monoclinic Ga₂O₃, S-on-O substitution next to a S-on-O substitution, charge +1, spin 1/2, on the O site with 3 Ga at a mean 1.91 Å and the O site with 3 Ga at a mean 1.91 Å, about Ci symmetry, nucleus: Ga with 4 O at 1.83 to 1.86 Å, 4.77 Å from the atom with the most spin, mean of 2 alike / PBEsol on HSE06 geometries (remark: this charge is never the stable one; the sign means little, as η is near 1) / ⁶⁹Ga quadrupole coupling constant: -14.5 MHz
wurtzite GaN, Os-on-Ga substitution, charge +2, spin 1/2, about Cs symmetry, nucleus: Ga with 4 N at 1.91 to 2.06 Å, 3.17 Å from the atom with the most spin, mean of 2 alike / PBEsol on HSE06 geometries / ⁶⁹Ga quadrupole coupling constant: 35.2 MHz / Voronoi atomic spin population ρ: 0.013 electrons
α-quartz SiO₂ (#154), Ga-on-Si substitution next to a K interstitial, charge +1, spin 1/2, about C1 symmetry, nucleus: Ga with 4 O at 1.75 to 1.93 Å, part of the defect, 1.93 Å from the atom with the most spin / PBEsol on HSE06 geometries (remark: HSE06, which gave the structure, may spread the hole too far) / ⁶⁹Ga quadrupole coupling constant: 46.6 MHz / Voronoi atomic spin population ρ: -0.007 electrons
alpha-Al₂O₃, Ga-on-Al substitution next to a Ga-on-Al substitution, charge +1, spin 1/2, about C1 symmetry, nucleus: Ga with 6 O at 1.87 to 2.15 Å, part of the defect, 2.15 Å from the atom with the most spin / DD-PBE0 on HSE06 geometries / ⁶⁹Ga quadrupole coupling constant: 18.8 MHz / Voronoi atomic spin population ρ: -0.004 electrons
2H-AlN, Ga-on-Al substitution next to a N interstitial, charge +2, spin 1/2, about C1 symmetry, nucleus: Ga with 3 N at 1.86 to 1.87 Å, part of the defect, 2.44 Å from the atom with the most spin / r2SCAN on HSE06 geometries / ⁶⁹Ga quadrupole coupling constant: 105 MHz / Voronoi atomic spin population ρ: -0.001 electrons
MgO (#225), Ga-on-Mg substitution next to a missing O atom, charge 0, spin 1/2, about C4v symmetry, nucleus: Ga with 5 O at 2.23 to 2.34 Å, part of the defect and with the most spin / r2SCAN on HSE06 geometries / ⁶⁹Ga quadrupole coupling constant: -18.0 MHz / Voronoi atomic spin population ρ: 0.224 electrons
4H-SiC, antisite C on the Si sublattice next to a Ga-on-Si substitution, 4H polytype, charge 0, spin 1/2, on the hexagonal site of Si and the quasi-cubic site of Si, about Cs symmetry, nucleus: Ga with 4 C at 1.97 to 2.20 Å, part of the defect, 2.2 Å from the atom with the most spin / DD-PBE0 on HSE06 geometries / ⁶⁹Ga quadrupole coupling constant: 54.4 MHz / Voronoi atomic spin population ρ: 0.050 electrons
InGaZnO₄ (#10), Li-on-Zn substitution next to antisite Zn on the Ga sublattice, Ga and Zn ordered in rows, charge +1, spin 3/2, about C1 symmetry, nucleus: Ga with 5 O at 1.87 to 2.14 Å, 1.91 Å from the atom with the most spin / DD-PBE0 on HSE06 geometries (remark: the sign means little, as η is near 1) / ⁶⁹Ga quadrupole coupling constant: -13.5 MHz
HfZrO4 (Pc), Ga on Hf's site next to Si on Hf's site, polar orthorhombic phase, Hf and Zr in alternate (001) planes, charge 0, spin 1/2, about C1 symmetry, nucleus: Ga with 4 O at 1.89 to 1.96 Å, part of the defect, 2.89 Å from the atom with the most spin / r2SCAN on HSE06 geometries (remark: a lower, rearranged state exists) / ⁶⁹Ga quadrupole coupling constant: 23.0 MHz / Voronoi atomic spin population ρ: -0.001 electrons